DFT results

Formula & Space group & Case & Method & Result \\
\hline
tetragonal Bi2YO4Cl & P4/mmm & temperature: 300 & Boltzmann equation in r2SCAN+rVV10 & mean lattice thermal conductivity at 300 K by the Boltzmann equation in r2SCAN 9.03 W/(m K); lattice thermal conductivity in its worst direction at 300 K by the Boltzmann equation in r2SCAN 1.90 W/(m K); ratio of the best direction's lattice thermal conductivity to the worst's at 300 K by the Boltzmann equation in r2SCAN 6.63; mean width of the phonons, as a share of their frequency, at 300 K by the Boltzmann equation in r2SCAN 2.3 %; share of the lattice thermal conductivity that is tunnelling between modes at 300 K by the Boltzmann equation in r2SCAN 3 % \\
orthorhombic Be2RbCN3 & Cmcm & temperature: 300 & Boltzmann equation in r2SCAN+rVV10 & mean lattice thermal conductivity at 300 K by the Boltzmann equation in r2SCAN 18.07 W/(m K) \\